DFT results

At the HSE level, Pb6HgSTe6 (R3m, No. 160) (remark: without LO-TO splitting) shows a highest zone-center phonon of 188 cm-1.